First-principles data

formula	system	method	remark	result
p(2×2)-O/Pt(111) (0.25 ML, fcc hollow)	C atom (in C9H9O3Ru; bonded to O and Ru, and to Pt of the surface; C-O 1.17 Å, C-Ru 2.00 Å, C-surface Pt 2.04 Å) of the adsorbed product of the step Ru(dmbd)(CO)3 → C9H9O3Ru* + H* (Ru(dmbd)(CO)3 dissociates at a C-H bond of one of the diene's methyls; dmbd = 2,3-dimethylbutadiene), θ = 0.94 nm⁻²	r2SCAN on r2SCAN+rVV10 geometries	the program warned about the relaxation's electronic state; the product may have lower forms	Q_Bader of C (ground state) 0.94 e; QTAIM charge of C in the presence of the core hole, including the hole's charge 0.23 e; extra electrons in the adsorbate's Bader volumes with the core hole relative to the ground state (overestimate of charge transfer) 0.99
hydroxylated hexagonal La2O3(0001), with 10.0 OH per nm²	C atom (in C4H13HfN2O; bonded to 3 H and N; one of 4 alike) of the adsorbed product of the step O-Hf(NMe2)3* + H2O → O-Hf(NMe2)2(OH)* + HNMe2 (earlier: Hf(NMe2)4 binds at O-H and loses NMe2 as HNMe2), coverage 0.83 per nm²	r2SCAN on r2SCAN+rVV10 geometries	one of several forms of this termination; the surface is metastable, as it has a lower form; the product may have lower forms; a little less sure, as it converged slowly	QTAIM charge of C in the presence of the core hole, including the hole's charge -0.76 e; extra electrons in the adsorbate's Bader volumes with the core hole relative to the ground state (overestimate of charge transfer) 0.12
pristine ruthenium (0001) substrate	C atom (bonded to 2 H, N and C; one of 6 alike) of intact adsorbed Ta(NtBu)(NEt2)3, θ = 0.63 nm⁻²	r2SCAN on r2SCAN+rVV10 geometries	-	Q_Bader of C (ground state) 0.36 e; QTAIM charge of C in the presence of the core hole, including the hole's charge -0.76 e; extra electrons in the adsorbate's Bader volumes with the core hole relative to the ground state (overestimate of charge transfer) 0.61; spread of the C 1s initial-state shifts across like atoms (highest minus lowest) 0.55 eV
NH2/H-terminated Si(100)-(2×1) (one of each per dimer, all NH2 on the same side of the dimer row)	C atom (bonded to H, O and 2 C) of intact adsorbed AlMe2(OiPr), θ = 0.85 nm⁻²	r2SCAN on r2SCAN+rVV10 geometries	-	Q_Bader of C (ground state) 0.63 e; QTAIM charge of C in the presence of the core hole, including the hole's charge -0.52 e; extra electrons in the adsorbate's Bader volumes with the core hole relative to the ground state (overestimate of charge transfer) 0.09
pristine titanium (0001) substrate	C atom (in C3H7Si; bonded to 3 H and Si) of reacted SiMe3Cl (split into C3H7Si (on Ti), 2 × H (on Ti) and Cl (on Ti)), θ = 0.84 nm⁻²	r2SCAN on r2SCAN+rVV10 geometries	other products may be lower	Q_Bader of C (ground state) -0.73 e; QTAIM charge of C in the presence of the core hole, including the hole's charge -1.38 e; extra electrons in the adsorbate's Bader volumes with the core hole relative to the ground state (overestimate of charge transfer) 0.65
GaN(10-10) with one NH2 on each surface Ga atom and one H on each surface N atom	C atom (in C5H7O2, which has no bond to the surface; bonded to 3 H and C; one of 2 alike) of reacted acetylacetone (enol) (split into C5H7O2 (with no bond to the surface) and H (on N)), θ = 1.01 nm⁻²	r2SCAN on r2SCAN+rVV10 geometries	other products may be lower	Q_Bader of C (ground state) -0.07 e; QTAIM charge of C in the presence of the core hole, including the hole's charge -1.12 e; extra electrons in the adsorbate's Bader volumes with the core hole relative to the ground state (overestimate of charge transfer) 0.09
amorphous HfO2 with a surface OH density of 6.7 nm⁻²	C atom (bonded to 2 H and 2 F) of intact adsorbed CH2F2, θ = 0.84 nm⁻²	r2SCAN on r2SCAN+rVV10 geometries	one small patch, and a learned potential made the glass	Q_Bader of C (ground state) 1.08 e
pristine palladium (111) substrate	C atom (in C2H6N; bonded to 3 H and N; one of 2 alike) of the adsorbed product of the step Ti(NMe2)4 → Ti(NMe2)3* + NMe2*, θ = 0.95 nm⁻²	r2SCAN on r2SCAN+rVV10 geometries	the product may have lower forms	Q_Bader of C (ground state) 0.29 e; QTAIM charge of C in the presence of the core hole, including the hole's charge -0.75 e; extra electrons in the adsorbate's Bader volumes with the core hole relative to the ground state (overestimate of charge transfer) 0.67; spread of the C 1s initial-state shifts across like atoms (highest minus lowest) 0.06 eV
α-cristobalite SiO2(101) with 4.9 single silanols per nm²	C atom (in C4H12N2Sb; bonded to 3 H and N; one of 4 alike) of the adsorbed product of the step O-H* + Sb(NMe2)3 → O-Sb(NMe2)2* + HNMe2, coverage 0.61 per nm²	r2SCAN on r2SCAN+rVV10 geometries	the product may have lower forms; less sure, as electrons probably drifted into a level that the hole pulls down	QTAIM charge of C in the presence of the core hole, including the hole's charge -0.73 e; extra electrons in the adsorbate's Bader volumes with the core hole relative to the ground state (overestimate of charge transfer) 0.07
pristine (010) facet of Pnma NiSi (smallest lattice constant b)	C atom (bonded to 3 H and C; one of 6 alike) of intact adsorbed W(NtBu)2(NMe2)2, θ = 0.44 nm⁻²	r2SCAN on r2SCAN+rVV10 geometries	the thin slab distorts; the surface is metastable, as it has a lower form; partly dissociated, with a bond stretched by over 18%; a charge-transfer final state, so the main line may lie higher	QTAIM charge of C in the presence of the core hole, including the hole's charge -1.09 e; extra electrons in the adsorbate's Bader volumes with the core hole relative to the ground state (overestimate of charge transfer) 0.54
hydroxylated α-Al2O3(0001) slab carrying 15.3 bridging OH groups per square nanometer of surface	C atom (bonded to 3 H and C; one of 6 alike) of intact adsorbed Al(OiPr)3, θ = 0.73 nm⁻²	r2SCAN on r2SCAN+rVV10 geometries	-	Q_Bader of C (ground state) 0.00 e; QTAIM charge of C in the presence of the core hole, including the hole's charge -1.10 e; extra electrons in the adsorbate's Bader volumes with the core hole relative to the ground state (overestimate of charge transfer) 0.06; spread of the C 1s initial-state shifts across like atoms (highest minus lowest) 0.15 eV
adsorbate-free 4H-SiC(11-20) surface	C atom (bonded to 3 H and O) of intact adsorbed MeOH, θ = 0.93 nm⁻²	r2SCAN on r2SCAN+rVV10 geometries	at best metastable, as a reacted form is lower	Q_Bader of C (ground state) 0.36 e
pristine iridium (111) substrate	C atom (bonded to O and Co; one of 2 alike) of intact adsorbed dicobalt hexacarbonyl tert-butylacetylene, θ = 0.63 nm⁻²	r2SCAN on r2SCAN+rVV10 geometries	partly dissociated, with a bond stretched by over 18%; at best metastable, as a reacted form is lower	Q_Bader of C (ground state) 1.00 e; QTAIM charge of C in the presence of the core hole, including the hole's charge 0.37 e; extra electrons in the adsorbate's Bader volumes with the core hole relative to the ground state (overestimate of charge transfer) 0.95
pristine aluminum (111) substrate	C atom (bonded to 2 O, and to Al of the surface) of intact adsorbed CO2, θ = 0.91 nm⁻²	r2SCAN on r2SCAN+rVV10 geometries	at best metastable, as a reacted form is lower	Q_Bader of C (ground state) 0.80 e; QTAIM charge of C in the presence of the core hole, including the hole's charge -0.15 e; extra electrons in the adsorbate's Bader volumes with the core hole relative to the ground state (overestimate of charge transfer) 1.04
bare CoSi2(111), ending in a Si-Co-Si trilayer	C atom (in a molecule with no bond to the surface; bonded to 2 H, C and Ga; one of 3 alike) of intact adsorbed GaEt3, coverage 0.91 per nm²	r2SCAN on r2SCAN+rVV10 geometries	at best metastable, as a reacted form is lower	Q_Bader of C (ground state) -0.31 e
hydroxylated bixbyite In2O3(111) surface with 3.4 bridging OH groups per nm²	C atom (in C5HF6O2; bonded to 3 F and C; C-F 1.33 to 1.37 Å, C-C 1.54 Å) of reacted hexafluoroacetylacetone (enol) (split into C5HF6O2 (on In) and H (on O)), θ = 0.56 nm⁻²	r2SCAN on r2SCAN+rVV10 geometries	other products may be lower	Q_Bader of C (ground state) 1.82 e
hydroxylated (001) surface of anatase TiO2 with 4.7 terminal OH groups per nm²	C atom (in C4H10AlO; bonded to H, O and 2 C) of the adsorbed product of the step O-H* + AlMe2(OiPr) → O-AlMe(OiPr)* + CH4, θ = 0.78 nm⁻²	r2SCAN on r2SCAN+rVV10 geometries	the real surface's full reconstruction is left out; the product may have lower forms	Q_Bader of C (ground state) 0.48 e; QTAIM charge of C in the presence of the core hole, including the hole's charge -0.58 e; extra electrons in the adsorbate's Bader volumes with the core hole relative to the ground state (overestimate of charge transfer) 0.10
bare AlN (10-10) substrate	C atom (bonded to 2 H, N and C; C-N 1.51 Å, C-C 1.52 Å) of intact adsorbed Hf(NEtMe)4, θ = 0.59 nm⁻²	r2SCAN on r2SCAN+rVV10 geometries	partly dissociated, with a bond stretched by over 18%; at best metastable, as a reacted form is lower	Q_Bader of C (ground state) 0.30 e; QTAIM charge of C in the presence of the core hole, including the hole's charge -0.79 e; extra electrons in the adsorbate's Bader volumes with the core hole relative to the ground state (overestimate of charge transfer) 0.17
bare monoclinic ZrO2(-111)	C atom (bonded to O and W, and to O of the surface) of intact adsorbed W(CO)6, coverage 0.75 per nm²	r2SCAN on r2SCAN+rVV10 geometries	-	Q_Bader of C (ground state) 1.22 e
fluorinated bixbyite Y2O3(111) with a bridging fluorine density of 3.1 × 10¹⁴ cm⁻²	C atom (in C5HF6O2; bonded to 3 F and C; C-F 1.33 to 1.38 Å, C-C 1.53 Å) of reacted hexafluoroacetylacetone (enol) (split into C5HF6O2 (on Y) and H (on O)), θ = 0.52 nm⁻²	r2SCAN on r2SCAN+rVV10 geometries	other products may be lower	Q_Bader of C (ground state) 1.81 e
bare TiN (100) substrate	C atom (in C2H5; bonded to 2 H and C, and to Ti of the surface; one of 2 alike) of the adsorbed product of the step ZnEt* → Zn* + Et* (earlier: ZnEt2 dissociates at its bond to Et), θ = 0.86 nm⁻²	r2SCAN on r2SCAN+rVV10 geometries	the product may have lower forms	Q_Bader of C (ground state) -0.33 e; QTAIM charge of C in the presence of the core hole, including the hole's charge -1.13 e; extra electrons in the adsorbate's Bader volumes with the core hole relative to the ground state (overestimate of charge transfer) 0.54; spread of the C 1s initial-state shifts across like atoms (highest minus lowest) 0.13 eV